First-principles data

With rev-vdW-DF2, we obtain for rhombohedral TiNBr (titanium nitride bromide) in R-3m (+1.5% (0001) biaxial strain, out-of-plane dimension fixed) a conduction-band effective mass of 1.40 mₑ. Calculations on tetragonal HfTa5Si4 in P4/m with PET-OMat-S (machine-learned potential) yield a lowest zone-centre optic mode frequency (negative when imaginary) of 88.20 1/cm. With HSE06+D3, we obtain for C6H14N2 in P21/c (+2.25% biaxial strain in the (001) plane) a calculated Eg of 5.76 eV. With DFT (PBEsol), we obtain for orthorhombic ordered MgSb0.5As1.5 in Cmc2_1 (pressurized to 1 GPa) a direction-averaged hole mass mh (harmonic mean) of 0.262 mₑ. With MACE-MPA-0 (machine-learned potential), we obtain for MnPtO3 in R-3 a bulk modulus B0 of 171 GPa. Calculations on Mg2Ni3B in P4332 with DFT (PBE) yield an enthalpy of formation of -0.24 eV/atom. Calculations on trigonal SrRuTeO6 in P-31m with MACE-MPA-0+D3(BJ) (machine-learned potential) yield a volume of 14.9 A^3/atom. Calculations on TiMnCo6 in P4/mmm with MACE-MPA-0 (machine-learned potential) yield a lowest zone-centre optic mode frequency (negative when imaginary) of 140.8 1/cm. With PET-OMat-S (machine-learned potential), we obtain for monoclinic W2Mo2CrC5 in Cm a bulk modulus B0 of 348 GPa. With TM, we obtain for In4Ga2N3As3 in P3m1 (remark: doubtful: it includes the strain energy of another functional's geometry) an enthalpy of formation of 0.10 eV/atom. Calculations on orthorhombic PbGa2Se2Te2 in Cccm with SCAN+rVV10 yield a conduction-band effective mass of 0.24 mₑ. Calculations on cubic ordered W0.0625Mo0.9375 in Pm-3m with PET-OMAD-S (machine-learned potential) (remark: without LO-TO splitting) yield a highest Γ-point phonon frequency of 258 1/cm.